Computed values

[r²SCAN] a-InGaZnO₄ (low density, 5.53 g/cc), Ga atom (with a share of the trapped electrons; neighbours O at 1.86, 1.87 and 1.94 Å; nearest metal In at 2.76 Å; 1.69 Å from the defect) at an O vacancy (charge 0; the missing O was bonded to 2 In and 2 Ga; nearest metals Ga at 1.7 Å, In at 1.8 Å, In at 2.4 Å, Ga at 2.5 Å and In at 3.3 Å) (remark: such values missed their lab check; a learned potential made the glass): C_Q (e²qQ/h) of ⁷¹Ga = -15.2 MHz, EFG tensor asymmetry = 0.63